Calculated properties

At the r2SCAN level, TlCuO (P21/m) shows an effective mass of electrons of 0.20 m₀.
At the r2SCAN level, LaTh<sub>2</sub>BiSb<sub>2</sub> (P-3m1, no. 164) shows a volume of 33.8 Å³/atom.
According to r2SCAN+rVV10, K<sub>2</sub>TiSe<sub>3</sub> (C2/c, no. 15) has a net magnetization of 0.00 μB per atom.
At the PBEsol level, ZrTc<sub>2</sub> (Fd-3m, no. 227) shows a ρ<sub>calc</sub> of 9.55 g cm⁻³ and a total density of states (TDOS) at E<sub>F</sub> of 1.30 per eV per atom.
According to HSE06, Rb<sub>3</sub>TlF<sub>6</sub> (Fm-3m, no. 225) has a calculated band gap of 5.60 eV.
Experiment gives CrO3 (Ama2) an optical gap of 2.0 eV. At the r2SCAN+rVV10 level, CrO<sub>3</sub> (Cmcm, no. 63) shows a calculated band gap of 1.33 eV.
According to r2SCAN+rVV10, Pb<sub>5</sub>Po<sub>3</sub>Se<sub>2</sub> (R-3m, no. 166) (remark: without LO-TO splitting) has a highest optical phonon frequency at Γ of 137 1/cm.
At the r2SCAN level, LiMg<sub>2</sub>Zr (Fm-3m, no. 225) shows a volume of 21.5 Å³/atom.
At the r2SCAN, for one domain at 0 K level, BaZrGe3O9 (P-6c2) shows a magnitude of d<sub>33</sub> along [001] of 0.0 pC/N.
According to HSE06, HgPSe<sub>2</sub>S (P-1, no. 2) has a calculated band gap of 2.01 eV.
At the HSE06 with spin-orbit coupling level, HgIn<sub>4</sub>P<sub>4</sub>S (R3m, no. 160) shows a calculated band gap of 1.13 eV.
Measurements on SbAs (hexagonal, R-3m) find a density of 6 g/cm³ (298 K). At the r2SCAN level, SbAs (P2<sub>1</sub>3, no. 198) shows a ρ<sub>calc</sub> of 5.56 g cm⁻³, a ΔE vs. competing phases of 33 meV/atom and a cohesive energy (E<sub>coh</sub>) of 2.68 eV atom⁻¹.
According to r2SCAN+rVV10, La<sub>3</sub>Ga (I-42m, no. 121) has a ρ<sub>calc</sub> of 6.41 g cm⁻³ and a cohesive energy (E<sub>coh</sub>) of 4.25 eV atom⁻¹.
At the HSE06 with spin-orbit coupling level, MgMoTe2Br2 (P3m1) shows a calculated band gap of 1.02 eV.
According to LDA, K<sub>2</sub>CaRhSi (P4/nmm, no. 129) (compare: mixture) has a calculated Kohn–Sham gap in the local-density approximation (LDA) of 0.00 eV.
At the an independent-particle absorption spectrum (r2SCAN, shifted to HSE06's gap) level, Li<sub>2</sub>AlO<sub>2</sub>F (P-3m1, no. 164) (gap: HSE06, wavelength: 589, thickness: 500) shows a calculated energy of the absorption threshold above the fundamental gap of 0.00 eV, an optical constant n at 589 nm of 1.59 and a Δn(589 nm) of 0.018.
According to HSE06, Cs<sub>3</sub>NaTiO<sub>4</sub> (P2<sub>1</sub>3, no. 198) has a calculated E<sub>g</sub> (direct) of 3.58 eV.
At the r2SCAN with spin-orbit coupling level, PbHgO<sub>2</sub> (R-3m, no. 166) shows a signed inversion gap at the r2SCAN level (positive if normal, negative if inverted) of 2.07 eV.
At the r2SCAN level, RhIrBeB<sub>2</sub> (P4/nmm, no. 129) shows a volume of 9.8 Å³/atom.
At the r2SCAN level, PrPd6Si4 (P-6m2) shows a phonon-limited resistivity along the most conductive direction at 300 K of 23.07 uOhm cm, a ratio of the resistivity along the least conductive direction to that along the most conductive of 1.85, an electrical resistivity due to phonon scattering at 77 K, calculated with Ziman's formula and the r2SCAN functional of 5.15 uOhm cm, a temperature coefficient of the phonon-limited resistivity at 300 K in r2SCAN of 0.369 % per K, a Drude momentum relaxation time at T = 300 K calculated with r²SCAN of 11.2 fs and a ħω_p (r²SCAN) of 3.63 eV.
At the r2SCAN level, MgBr<sub>2</sub>O<sub>4</sub> (P2<sub>1</sub>/c, no. 14) shows a ρ<sub>calc</sub> of 3.51 g cm⁻³, a ΔE vs. competing phases of 247 meV/atom and a cohesive energy (E<sub>coh</sub>) of 2.86 eV atom⁻¹.
According to r2SCAN+rVV10, averaged at 300 K, tetragonal AgCs₂I₅Pd (P4/mmm, No. 123) has an average hole effective mass of 0.35 m₀.
As measured, PbS (Fm-3m) has a static permittivity of 170. According to r2SCAN+rVV10, galena (PbS) has a static relative permittivity of 193.4.
At the r2SCAN+D4 level, Hf<sub>2</sub>NbHS<sub>6</sub> (P6<sub>3</sub>/mmc, no. 194) shows a m*<sub>DOS</sub>,e of 2.50 m₀, a minimum energy separation to the next conduction band for states near the CBM of 0.00 eV, a lightest principal electron mass of 0.39 m₀, an energy of the next band above the CBM at the same k-point, relative to the CBM of 0.00 eV, a DOS effective mass m<sub>d</sub>* for holes of 1.39 m₀ and a minimum splitting between the top two valence bands near the VBM of 0.00 eV.
At the PBEsol level, LaRh2Si2N (I4/mmm) shows an intrinsic coherence length ξ<sub>0</sub> of 284 nm, a λ⟨ω²⟩ of 385 meV², a spread of SC gap Δ(k) over the FS of 83 %, a clean-limit London penetration depth of 57 nm and a logarithmic average phonon frequency ω<sub>log</sub> of 19.1 meV.
According to HSE06, PaO(IO<sub>4</sub>) (P2<sub>1</sub>2<sub>1</sub>2<sub>1</sub>, no. 19) has a calculated band gap of 4.27 eV.
According to r2SCAN+rVV10, CuIn<sub>2</sub>Se<sub>3</sub>I (P1, no. 1) has a volume of 28.3 Å³/atom.
According to PBE, SrCdPb<sub>6</sub> (Fm-3m, no. 225) has a ρ<sub>calc</sub> of 9.53 g cm⁻³, a ΔE vs. competing phases of 52 meV/atom, a cohesive energy (E<sub>coh</sub>) of 2.64 eV atom⁻¹ and a total density of states (TDOS) at E<sub>F</sub> of 0.32 per eV per atom.
At the r2SCAN level, Ta<sub>2</sub>NiH<sub>2</sub> (I4/mmm, no. 139) shows a formation energy per atom of -0.15 eV atom⁻¹.
According to r2SCAN, PbCdF6 (R-3) has a volume of 15.6 Å³/atom.
At the scattering in proportion to the density of states in r2SCAN with spin-orbit coupling level, Li<sub>2</sub>ZrP<sub>2</sub> (P-3m1, no. 164) (temperature: 600, doping: 21) shows a Seebeck coefficient at 600 K and an electron concentration of 10²¹ cm⁻³ with a scattering rate proportional to the density of states of -24 μV K⁻¹ and a p-type Seebeck coefficient S (p = 10²¹ cm⁻³, T = 600 K, τ⁻¹ ∝ DOS) of 26 μV K⁻¹.
According to r2SCAN, of the electrons alone, at long wavelengths, CsInSnTe<sub>4</sub> (I-4, no. 82) has a refractive index (RI) of 2.423 and a birefringence of 0.416.